First-principles data

Compound & Symmetry & System & lab value & Functional & Remark & Result \\
\hline
barium zinc oxide & #152 & uniaxial [0001] strain of -3.6%, laterally clamped & - & r2SCAN meta-GGA & - & min. optical phonon freq. at Γ (imag. as negative) 81.97 1/cm; direction-averaged optical dielectric constant 3.889; long-wavelength index of refraction (isotropic average) 1.972; birefringence Δn (n$_e$ − n$_o$) 0.005 \\
GeO$_8$SiSr$_4$ & #22 & under +2.25% shear between [100] and [001] & - & PET-OMat-S (machine-learned potential) & without LO-TO splitting & highest optical phonon frequency at Γ 845 1/cm \\
BaLaN & #129 & - & - & HSE06 hybrid DFT & - & average volume per atom 33.2 Å³ per atom \\
BaCdSn$_2$Te$_4$ & #10 & - & - & PET-OMAD-S (machine-learned potential) & - & G$_H$ 14.30 GPa; isotropic Young's modulus in the Voigt–Reuss–Hill (VRH) scheme 38.14 GPa; Poisson's ratio (Voigt–Reuss–Hill average) 0.334; longitudinal wave velocity of the polycrystalline aggregate 3.025 km s⁻¹; aggregate shear-wave velocity V$_S$ 1.511 km s⁻¹; Debye temperature from elastic wave velocities 157.3 K \\
Cu$_3$Hg$_2$Pd & #164 & - & - & rSCAN & - & electronic DOS in a window of about ±0.4 eV centered on the Fermi energy 0.298 states/eV per atom \\
NiNbAl2 & P4/mmm & - & - & DFT (PBEsol) & - & formation enthalpy -0.42 eV/atom \\
Cr$_5$Ta$_3$ & #123 & - & - & r2SCAN meta-GGA & - & formation enthalpy 0.16 eV/atom \\
Au$_2$Cl$_3$IK$_2$ & #8 & - & - & DFT (PBEsol) & - & electron band mass 0.48 m_e \\
BaCaBi2O4I2 & Amm2 & +3% biaxial strain in the (001) plane, other dimensions held & - & r2SCAN meta-GGA & - & calculated lowest direct bandgap 3.446 eV \\
Ag$_2$Cl$_4$Pb & #12 & keeping the Ag$_2$PbBr$_4$ lattice & - & rev-vdW-DF2 & - & calculated lowest direct bandgap 2.576 eV \\
La4SnSe3 & I4/mmm & - & - & optB88-vdW & - & electronic DOS in a window of about ±0.2 eV centered on the Fermi energy 0.492 states/eV per atom \\
ordered HgSe$_{0.6}$Te$_{0.4}$ & #160 & - & - & HSE06 hybrid DFT & - & average volume per atom 31.8 Å³ per atom \\
Ga4Al2As5Sb & P3m1 & - & - & r2SCAN meta-GGA & - & formation enthalpy -0.42 eV/atom \\
B2 InPd & - & uniaxially strained by +0.75% along [111] & - & WC & - & electronic DOS in a window of about ±0.2 eV centered on the Fermi energy 0.366 states/eV per atom; average band velocity magnitude at E$_F$ 9.599 10⁵ m/s \\
CuPd$_2$Pt & #123 & - & - & DFT (PBEsol) & - & incompressibility 214 GPa \\
GeTiZr & #189 & - & - & DFT (PBEsol) & - & incompressibility 141 GPa \\
CuYZn & #12 & - & - & DFT (PBEsol) & - & average volume per atom 18.0 Å³ per atom \\
As$_2$CoRh & #31 & - & - & optB88-vdW & - & formation enthalpy -0.22 eV/atom \\
rock-salt gallium monophosphide & - & - & GaP (F-43m): band gap = 2.25 eV (p-type) & HSE12s & - & calculated bandgap 0.00 eV \\
As$_2$MnRhSr & #22 & - & - & r2SCAN meta-GGA & - & electronic DOS in a window of about ±0.4 eV centered on the Fermi energy 0.470 states/eV per atom; G$_H$ 27.54 GPa; isotropic Young's modulus in the Voigt–Reuss–Hill (VRH) scheme 72.29 GPa; max. atomic spin moment m$_s$ 3.673 Bohr magnetons; Poisson's ratio (Voigt–Reuss–Hill average) 0.313; longitudinal wave velocity of the polycrystalline aggregate 3.953 km s⁻¹ \\
L12 Ir$_3$V & - & at a pressure of 6 GPa & - & BEEF-vdW & - & electronic DOS in a window of about ±0.2 eV centered on the Fermi energy 0.564 states/eV per atom; average band velocity magnitude at E$_F$ 4.666 10⁵ m/s \\
AlB$_2$N$_2$P & #119 & at a pressure of 20 GPa & - & r2SCAN meta-GGA & without LO-TO splitting & highest optical phonon frequency at Γ 1025 1/cm \\
Ga$_3$In$_2$P$_4$Sb & #160 & +1.6% (0001) biaxial strain, out-of-plane dimension fixed & - & DFT (PBEsol) & without LO-TO splitting & highest optical phonon frequency at Γ 349 1/cm \\
body-centered cubic vanadium metal & - & - & resistivity = 19.6 μΩ cm (bcc, 293 K) & DFT (PBEsol) & - & room-temperature resistivity 24.2 μΩ cm \\